Computed values

Crystal, Case, Functional, Remark, O 1s core-level shift (CLS) from the mean O binding energy in the pristine film [eV]
non-crystalline InGaZnO4, "O atom (neighbours Zn at 1.99 Å (which has 4 O), In at 2.01 Å (5 O), In at 2.18 Å (6 O); 3.32 Å from the defect) at an O vacancy (charge 0; the missing O was bonded to 1 In and 3 Zn; nearest metals Zn at 1.6 Å, In at 1.7 Å, Zn at 1.8 Å, Zn at 2.8 Å and Zn at 3.3 Å)", HSE06 ΔSCF on r2SCAN geometries, not checked against measurements; a learned potential made the glass; includes a lasting rearrangement of the glass, -0.56